r²SCAN-D4//ωB97X-D3(BJ) gives the gas-phase dissociative electron attachment e⁻ + SnMe(vinyl) → SnMe⁻ + C2H3 (remark: not checked against measurements) a thermochemical threshold energy at 0 K of 1.53 eV.
ωB97X-D3(BJ) predicts that the product complex of the gas-phase ligand exchange Ni(CH2CHCH2)Cp + Si2H6 → NiHCp + CH2CHCH2SiH2SiH3 (S = 0) has a Ni-C distance (bond that the reaction breaks) of 3.36 Å, a Ni-C Mayer bond order (bond that the reaction breaks) of 0.00, a Si-H distance (bond that the reaction breaks) of 1.85 Å, a Si-H Mayer bond order (bond that the reaction breaks) of 0.33, a Ni-H distance (bond that the reaction forms) of 1.45 Å and a Ni-H Mayer bond order (bond that the reaction forms) of 0.59.
r²SCAN+rVV10 predicts that a single Ru adatom on Cu(100) with 0.25 ML Pb substituted into the top layer (remark: this method missed its lab check on metal adatoms; the adatom is metastable, as it's lower once it enters or rearranges the surface; the added element's arrangement is assumed) has an adsorption energy from the free atom (negative if bound) of -3.589 eV.
RPBE-D3//r²SCAN+rVV10 predicts that AsH₃ adsorbate on the (010) face of fluorinated β-Ga₂O₃, 2.9 terminal F/nm² and 8.7 bridging F/nm² (not dissociated, surface concentration 0.73E14 cm-2) (remark: not checked against measurements; the surface is metastable, as it has a lower form; a bond of the surface opens) has an adsorption energy (negative if bound) of -0.94 eV.
LC-ωPBE-D3(BJ)/SMD//B3LYP-D4 gives the wet-etch reaction in which aqueous HF₂⁻ cleaves the P-O bond of PO(OH)₂-OPO(OH)₂ (a molecular model of phosphosilicate glass) (3 additional explicit H₂O, etchant at 1 mol L⁻¹, associative reaction path) (remark: this method missed its lab check; in ωB97M-V/SMD it lies below a neighboring minimum, so is no barrier from that side) a Gibbs energy of the second transition state relative to the separated reactants (H transfer, 25 °C) of 9.0 kJ/mol.
rev-vdW-DF2//r²SCAN+rVV10 predicts that the reaction OH* + AcOH → OAc* + H2O (AcOH = acetic acid) on amorphous Al2O3 with 7.2 OH per nm² (1.11 nm² cell) (remark: not checked against measurements; one patch of a glass that a learned potential made; the slab has a lower form) has a reaction energy (from the separated reactants to the adsorbed products) of -0.88 eV.
ωB97M-V/SMD//B3LYP-D4 gives the aqueous Si(OH)₃-CH₂SiH₃ + HF₂⁻ reaction (Si-C bond broken, SiC or SiCO cluster model) (6 additional explicit H₂O, etchant at 1 mol L⁻¹, associative reaction path) (remark: this method missed its lab check; the change with temperature is unreliable) a Gibbs energy barrier at 80 °C (largest rise from the reactants or any minimum reached first) of 161.4 kJ/mol and a log10 of the Eyring rate per bond in s⁻¹ (80 °C, 1 mol/L of etchant) of -11.0.
PBEsol + Boltzmann transport with a constant mean free path gives L10 PtCd (after r2SCAN structural relaxation) (remark: not checked against measurements) a transverse orbital magnetoresistance Δρ/ρ (averaged over three axes, with field times mean free path at 100 T nm) of 0.46 %, a transverse orbital magnetoresistance Δρ/ρ (averaged over three axes, with field times mean free path at 1000 T nm) of 18 %, a longitudinal orbital magnetoresistance Δρ/ρ (averaged over three axes, with field times mean free path at 100 T nm) of 0.096 % and a longitudinal orbital magnetoresistance Δρ/ρ (averaged over three axes, with field times mean free path at 1000 T nm) of 2.0 %.
rev-vdW-DF2 predicts that an ordered monolayer of the phosphonic acid C11H25O3P (R-PO(OH)2 → RPO3H* + ½ H2, R = undecyl) on (110) face of bare tungsten (3.54 × 10¹⁴ molecules/cm², 1 per cell) (remark: this kind of calculation missed its lab check) has a monolayer thickness (from the uncoated surface's top atom to the molecules', not counting H) of 12.6 Å.
B2GP-PLYP-D3(BJ)//ωB97X-D3(BJ) predicts that gas-phase negative ion formation via e⁻ + SO₂F₂ → SOF₂ + O⁻ (remark: not checked against measurements) has a thermochemical threshold energy at 0 K of 2.69 eV.
r²SCAN + T-matrix and Boltzmann transport gives Ti on Si's site in diamond cubic Si (Fd-3m) (neutral) (remark: this method missed its lab check) a threshold defect concentration (lowering the lattice thermal conductivity at 300 K by 10%) of 3.8e+18 cm⁻³ and a threshold defect concentration (lowering the lattice thermal conductivity at 300 K by 50%) of 7.8e+19 cm⁻³.
r²SCAN+rVV10 gives cation-deficient wurtzite GaN with 6.25% of cation sites vacant to compensate Si on 18.8% of cation sites (fully relaxed, single Ga₃₆Si₉N₄₈ SQS, single domain) (remark: not checked against measurements) a piezoelectric constant e33 of 0.83 C/m², a piezoelectric constant e31 of -0.43 C/m², a piezoelectric constant e15 of -0.30 C/m² and a piezoelectric constant e31,f of a clamped film of -0.63 C/m².